{"formula": "rock salt lead monotelluride", "case": "carriers: holes", "xc": "HSE06 hybrid DFT", "smallest principal hole effective mass (HSE06) [m_0]": 0.06, "HSE06 hole effective mass along the heaviest direction [m_0]": 0.06, "assured hole density-of-states effective mass (HSE06) [m_0]": 0.19, "valence band complexity factor N_v*K* from HSE06": 5.5, "assured HSE06 complexity factor for holes": 5.5, "smallest HSE06 direct gap between the top two valence bands near the band edge [eV]": 0.84}
{"formula": "O13 Ti8", "sg": "P1̄, No. 2", "case": "carriers: holes", "xc": "HSE06 hybrid DFT", "remark": "without spin-orbit coupling", "smallest principal hole effective mass (HSE06) [m_0]": 1.80, "HSE06 hole effective mass along the heaviest direction [m_0]": 10.58, "assured hole density-of-states effective mass (HSE06) [m_0]": 2.64, "valence band complexity factor N_v*K* from HSE06": 1.0, "assured HSE06 complexity factor for holes": 0.9, "smallest HSE06 direct gap between the top two valence bands near the band edge [eV]": 0.33}
{"formula": "Al5 As3 Se3", "sg": "Pmm2, No. 25", "case": "carriers: holes", "xc": "HSE06 hybrid DFT", "smallest principal hole effective mass (HSE06) [m_0]": 0.39, "assured hole density-of-states effective mass (HSE06) [m_0]": 2.32, "valence band complexity factor N_v*K* from HSE06": 3.2, "assured HSE06 complexity factor for holes": 3.2, "smallest HSE06 direct gap between the top two valence bands near the band edge [eV]": 0.41}
{"formula": "In4 P4 S1 Zn1", "sg": "R3m, No. 160", "case": "carriers: holes", "xc": "HSE06 hybrid DFT", "smallest principal hole effective mass (HSE06) [m_0]": 0.45, "HSE06 hole effective mass along the heaviest direction [m_0]": 38.21, "assured hole density-of-states effective mass (HSE06) [m_0]": 0.78, "valence band complexity factor N_v*K* from HSE06": 1.2, "assured HSE06 complexity factor for holes": 1.2, "smallest HSE06 direct gap between the top two valence bands near the band edge [eV]": 0.08}
{"formula": "As1 Sb1 Se3", "sg": "Pnma, No. 62", "case": "carriers: holes", "xc": "HSE06 hybrid DFT", "smallest principal hole effective mass (HSE06) [m_0]": 0.68, "HSE06 hole effective mass along the heaviest direction [m_0]": 1.21, "assured hole density-of-states effective mass (HSE06) [m_0]": 2.16, "valence band complexity factor N_v*K* from HSE06": 3.7, "assured HSE06 complexity factor for holes": 3.7, "smallest HSE06 direct gap between the top two valence bands near the band edge [eV]": 0.00}
{"formula": "AgZnGaS3", "sg": "I-42d", "case": "carriers: holes", "xc": "HSE06 hybrid DFT", "smallest principal hole effective mass (HSE06) [m_0]": 1.31, "HSE06 hole effective mass along the heaviest direction [m_0]": 1.45, "assured hole density-of-states effective mass (HSE06) [m_0]": 1.52, "valence band complexity factor N_v*K* from HSE06": 1.2, "assured HSE06 complexity factor for holes": 1.2, "smallest HSE06 direct gap between the top two valence bands near the band edge [eV]": 0.03}
{"formula": "double perovskite barium indium niobate", "case": "carriers: holes", "xc": "HSE06 hybrid DFT", "smallest principal hole effective mass (HSE06) [m_0]": 2.08, "HSE06 hole effective mass along the heaviest direction [m_0]": 2.08, "assured hole density-of-states effective mass (HSE06) [m_0]": 4.24, "valence band complexity factor N_v*K* from HSE06": 4.7, "assured HSE06 complexity factor for holes": 3.4, "smallest HSE06 direct gap between the top two valence bands near the band edge [eV]": 0.00}
{"formula": "N2 O1 Ti1 Zn2", "sg": "P2₁, No. 4", "case": "carriers: holes", "xc": "HSE06 hybrid DFT", "smallest principal hole effective mass (HSE06) [m_0]": 0.89, "HSE06 hole effective mass along the heaviest direction [m_0]": 10.43, "assured hole density-of-states effective mass (HSE06) [m_0]": 3.54, "valence band complexity factor N_v*K* from HSE06": 3.2, "assured HSE06 complexity factor for holes": 3.0, "smallest HSE06 direct gap between the top two valence bands near the band edge [eV]": 0.00}
{"formula": "Al1 Cd1 Cu1 S3", "sg": "C222, No. 21", "case": "carriers: holes", "xc": "HSE06 hybrid DFT", "smallest principal hole effective mass (HSE06) [m_0]": 1.61, "HSE06 hole effective mass along the heaviest direction [m_0]": 2.43, "assured hole density-of-states effective mass (HSE06) [m_0]": 2.28, "valence band complexity factor N_v*K* from HSE06": 2.2, "assured HSE06 complexity factor for holes": 1.6, "smallest HSE06 direct gap between the top two valence bands near the band edge [eV]": 0.03}